Simulation summary

| compound | space group | case | theory | calculated band gap [eV] |
|---|---|---|---|---|
| In<sub>2</sub>Ag<sub>6</sub>Au<sub>3</sub> | C2/m | - | HSE12s+SOC | 0.0 |
| orthorhombic ZrCaO<sub>3</sub> | Pnma | uniaxial strain ∥ [010]: +1.6%, transverse dimensions constant | LDA (VWN) | 3.9 |
| Ir<sub>2</sub>Ti<sub>3</sub>Zr<sub>3</sub> | R32 | - | r2SCAN+rVV10 | 0.0 |
| AlAgMg<sub>2</sub>Te<sub>4</sub> | I-42m | biaxial ε<sub>∥</sub> = -1.5%, (100) plane | HSE | 2.6 |
| Sc<sub>8</sub>AsP<sub>5</sub>S<sub>2</sub> | Immm | - | GGA-PBEsol | 0.0 |
| CuSr | P6<sub>3</sub>/mmc | - | HSEsol | 0.0 |
| ZrPbO<sub>3</sub> | Amm2 | - | HSE | 3.7 |
| Zn<sub>3</sub>STe<sub>2</sub> | C222 | - | MS2 | 0.5 |